Calculated properties

formula & symmetry & method & energy of formation [eV/atom] \\
\hline
MgZrAuPd & No. 216 & PBEsol+SOC & -0.7 \\
Al$_{6}$N$_{5}$P & No. 157 & GGA-PBEsol & -1.2 \\
Sr2AgCuS4 & C2/m & r2SCAN meta-GGA & -1.2 \\
AgInGa4S4Se4 & P-42m & optB88-vdW & -0.6 \\
NbRu2Pt & P4/mmm & LAK & -0.4 \\
YIn$_{2}$Te$_{2}$S$_{2}$ & No. 8 & r2SCAN meta-GGA & -1.0 \\
ordered Hf$_{0.25}$Zr$_{0.75}$I$_{2}$ & No. 160 & r2SCAN+D3(BJ) & -1.2 \\
LaPtSb & No. 216 & DFT-LDA & -1.1 \\
YAl$_{3}$N$_{4}$ & No. 121 & GGA-PBEsol & -1.3 \\
Al$_{2}$In$_{3}$NAs$_{4}$ & No. 8 & r2SCAN+rVV10 & -0.4 \\
PtGe$_{2}$ & No. 225 & r2SCAN+rVV10 & -0.3 \\
CdScGaSe$_{2}$Te$_{2}$ & No. 5 & r2SCAN meta-GGA & -0.9 \\